First-principles data

When the BAlAsSb(11-20) surface (space group R3m, no. 160) (slab thickness = 7.8 Å) is calculated with GGA-PBEsol, the ionization energy is 5.0 eV.
When VHfSi (space group P4/nmm, no. 129) is calculated with DFT-LDA (remark: doubtful: it includes the strain energy of another functional's geometry), the formation energy is -0.8 eV/atom.
We ran GGA-PBEsol on the AlWAs(110) surface (space group I4mm, no. 107) (slab thickness = 7.0 Å) and found that its density of states within about 0.2 eV of the Fermi level is 0.713 states/eV per atom.
We ran PET-OMAD-S (machine-learned potential) on MgSn2O3 (space group P21/m) (remark: doubtful: it relaxed to a cell whose proportions differ from the given one's by over 8%) and found that its volume is 17 Å³/atom.
We ran GGA-PBE on SnPb2SiCGe3 (space group Amm2) and found that its calculated band gap is 0.0 eV.
When the 4H-Ag(0001) surface (slab thickness = 7.1 Å) is calculated with PW91, the work function is 4.5 eV. When Ag (phase not stated) is measured, the work function is 4.26 eV (polycrystal, not well substantiated, photoelectric).
When a thin (001)-oriented layer of HfLa2BaO6 (thickness t ≈ 9 Å (ordered-cell indices)) is calculated with GGA-PBEsol, the electron affinity is 1.0 eV.
We ran PET-OMat-S (machine-learned potential) on the Sn2NiPd(100) surface (space group Pmn2_1, no. 31) (slab thickness = 3.9 Å) and found that its surface energy is 0.9 J/m2.